DFT results

a-SiOC (9 at.% C, H-free, Si$_{42}$C$_{10}$O$_{64}$ supercell), reaction Si-O + HF → Si-F + H-O of one molecule with one Si-O bond, search over bonds of this kind, lowest result by r2SCAN+rVV10 (remark: barely checked against measurements; the glass is a bond-switching model; probably about 0.2 eV too low, to judge by coupled cluster on molecules) => barrier height ΔE‡ relative to the infinitely separated molecule and glass -0.04 eV
amorphous oxide with a metal composition of In:Ga:Zn = 3:1:1, O atom (neighbours Zn at 1.85 Å (which has 4 O), Zn at 1.93 Å (4 O), In at 2.12 Å (6 O); 2.59 Å from the defect) at interstitial H (charge 0; as H on metal; nearest metals Zn at 1.7 Å, In at 1.9 Å, In at 3.4 Å, In at 3.5 Å and Zn at 3.6 Å) by LAK on r2SCAN geometries (remark: a learned potential made the glass; the structure isn't a minimum in HSE06; this form is never the stable one in HSE06) => atomic s spin population ρ$_{s}$ in the PAW sphere 0.004 electrons, p-orbital spin population in the atom's PAW sphere 0.118 electrons
HBr on a suspended single layer of WSe$_{2}$, not dissociated, surface concentration 0.66E14 cm-2 by HSE06-D3//r2SCAN+rVV10 (remark: not checked against measurements) => adsorption energy (negative if bound) -0.30 eV
m-HfO$_{2}$, F-H pair (F$_{\mathrm{i}}$–H$_{\mathrm{i}}$), net magnetization 1 μB (q = -1), 0 μB (q = -2), metastable geometry for q = -1 by HISS + one-dimensional multiphonon theory with HSE06 coupling (remark: one charge is never the lowest (negative U); the pair isn't bound at some charges; the host also self-traps holes; other routes probably dominate; near or past the s-wave limit, so it only shows fast capture; depends on where the coupling is taken; such values missed their lab check badly, and real capture can be far faster) => direct nonradiative multiphonon hole capture cross section at T = 300 K, initial charge state -2 4.7e-18 cm²
pseudomorphic Ti/Al(100), 3 ML by r2SCAN+rVV10 => workfunction 4.11 eV, closest film–substrate contact to Al, first film layer 2.84 Å, absolute Hirshfeld spin moment per atom of the top layer 0.88 μB, top-layer ε$_{d}$ relative to E$_{F}$ 1.19 eV
OH-terminated amorphous SiO$_{2}$ (4.1 OH nm⁻²), N atom (in a molecule with no bond to the surface; bonded to C and N; accepting an H bond from O) of intact adsorbed 1,2,4-triazole, surface coverage 0.69 nm⁻² by r2SCAN+rVV10 (remark: one small patch, and a learned potential made the glass; the surface is metastable, as it has a lower form) => bond length d(N-C) 1.32 Å, d_N-N 1.35 Å, d(H···A) of the H-bond accepted from O 1.89 Å, vertical offset Δz from the highest non-H atom of the pre-adsorption surface -0.4 Å
low-density a-InGaZnO$_{4}$ model with ρ = 5.53 g·cm⁻³, O atom (bonded to 2 In and 1 Ga at 1.89 to 2.16 Å), defect-free quenched configuration #6 by HSE06 on r2SCAN geometries (remark: such values missed their lab check; a learned potential made the glass) => ¹⁷O C_Q 5.19 MHz
gas-phase reaction SiH2Me2 → SiH2Me + Me by ωB97M(2)//PBE0-D3(BJ) => bond dissociation energy at 298 K (as an enthalpy) 383.0 kJ mol⁻¹
C14 Laves phase BaNa$_{2}$ (#194), DFT-r2SCAN optimised crystal structure by LAK + Boltzmann transport with a constant mean free path (remark: the same calculation in r2SCAN missed its lab check; a lower, magnetic state may exist) => ordinary low-field Hall coefficient R$_{H}$ for B ∥ a at 295 K (negative for electrons) -7.22 ×10⁻¹⁰ m³/C, low-field ordinary Hall coefficient R$_{H}$ at 295 K for B ∥ c -12.0 ×10⁻¹⁰ m³/C, direction-averaged initial slope dρ_H/dB of the ordinary Hall resistivity at 295 K (negative if electron-like) -8.83 ×10⁻¹⁰ m³/C
gaseous TiHF2⁺, cation of: difluorohydridotitanium by ωB97M-V//ωB97X-D3(BJ) => multiplicity of the electronic ground state 1
elementary step CH$_{2}$C(O)CHC(CH$_{2}$)O* + O* → CH$_{2}$C(O)CHC(CH)O* + OH* on Ru(0001) by harmonic transition-state theory on r2SCAN+rVV10//rev-vdW-DF2 (remark: the same calculation in rev-vdW-DF2 missed its lab check on barriers) => log10 k$_{fwd}$ (s⁻¹ per site, unit coverages) at 200 °C -8.2, log10 k$_{fwd}$ (s⁻¹ per site, unit coverages) at 300 °C -4.5, log10 k$_{fwd}$ (s⁻¹ per site, unit coverages) at 400 °C -1.8, log10 of the reverse rate constant in s⁻¹ at 300 °C, per site at unit coverages 5.1
clean Si-Co-Si trilayer-terminated CoSi$_{2}$(111), N atom (bonded to 2 C and Hf) of intact adsorbed Hf(NMe2)4, surface coverage 0.91 nm⁻² by r2SCAN ΔSCF on r2SCAN+rVV10 geometries (remark: not checked against measurements; the hole is probably overscreened in this small cell) => BE(N 1s) + Φ(adsorbate-free surface) − BE(N 1s, N bonded to 2 C and Hf in Hf(NMe2)4 gas) 0.49 eV, final-state (screening) part of the N 1s shift (relative to N bonded to 2 C and Hf in gaseous Hf(NMe2)4, after adding the adsorbate-free surface's work function) -1.64 eV
HfO2/SiO2 on Si(001), Si atom (bonded to 1 H at 1.55 Å, 2 O at 1.71 to 1.73 Å and 2 Si at 2.36 to 2.43 Å; bonded to the added H; 0.3 Å into the Si from the Si/SiO2 interface at the channel's upper face) at interstitial H (charge -1; 0.4 Å into the Si from the Si/SiO2 interface at the channel's upper face) in a stack by PBEsol ΔSCF on HSE06 geometries (remark: atoms' shifts narrowly missed their lab check; one small model of the interface; the frozen core made Si's shifts 12% too large in test molecules) => Si 2p binding energy shift with respect to the same atom without the defect -1.03 eV, initial-state component of the Si 2p CLS vs. the same atom in the defect-free cell -0.97 eV, final-state contribution to the Si 2p core-level shift relative to the same atom without the defect -0.06 eV
CO$_{2}$/RhSi(011) (MnP-type, Si-terminated, axes b < a < c) by r2SCAN+rVV10//rev-vdW-DF2 (remark: the same calculation in rev-vdW-DF2 missed its lab check) => adsorption energy E$_{ads}$ (negative = bound) -0.91 eV, formation energy relative to H$_{2}$O(g), CH$_{4}$(g) and H$_{2}$(g) 1.41 eV
β-N$_{4}$Si$_{3}$ (#176), Au substituting for Si (Au$_{\mathrm{Si}}$), charge -1, atom: N with 2 Si at 1.65 Å and 1 Au at 2.22 Å, 2.2 Å from the defect by PBEsol ΔSCF on r2SCAN geometries (remark: such values missed their lab check; the ground state's spin is unsure) => ΔE$_{B}$(N 1s) relative to the same site in the perfect lattice -2.21 eV, N 1s binding energy minus its site-averaged value in the defect-free lattice -2.12 eV
gas-phase dissociative electron attachment e⁻ + InH2(NMe3) → InH(NMe3) + H⁻ by ωB97M-V//ωB97X-D3(BJ) (remark: not checked against measurements) => thermochemical threshold at 0 K 0.94 eV